First-principles data

DFT (r2SCAN) predicts that bismuth niobate (Cmc21, no. 36) (+2.25% strain applied along the [010] axis) has a frequency of the lowest Γ-point optical mode (negative values denote imaginary frequencies) of -97.17 cm^-1, an average high-frequency dielectric constant of 5.835 and a long-wavelength index of refraction (isotropic average) of 2.416.
r2SCAN+rVV10 predicts that PbP (R3m, no. 160) (remark: without LO-TO splitting) has a highest Γ-point phonon frequency of 261 cm^-1.
DFT-PBEsol predicts that Mo3Nb5 (P4/mmm, no. 123) (pressure: 3 GPa) has a frequency of the lowest Γ-point optical mode (negative values denote imaginary frequencies) of 59.89 cm^-1.
BEEF-vdW gives ordered Mg0.2Cd0.8S (I-4m2, no. 119) a stiffness matrix element C13 of 44.98 GPa, a stiffness matrix element C33 of 62.97 GPa, a stiffness matrix element C44 of 24.13 GPa, a νH of 0.353, a longitudinal acoustic velocity (polycrystalline average) of 4.249 km s⁻¹ and a vt (polycrystal) of 2.024 km s⁻¹.
hybrid DFT (HSE06) predicts that Be2Ge2P3Sb (C2, no. 5) has a calculated band gap of 1.04 eV.
hybrid DFT (HSE06) gives SrSe2 (C2/c, no. 15) a calculated Eg (direct) of 1.540 eV.
HISS predicts that VCrIr3Mn3 (P-6m2) (+2% uniaxial strain along [11-20]) (remark: doubtful: the cells may differ in a second way, such as a distortion that only some of them made, so their differences needn't come from the stated change) has a cell volume per atom of 12.4 Å³ per atom.
MS-B86bl predicts that HfSb2 (I4/mcm) has a heat of formation of -0.46 eV atom⁻¹.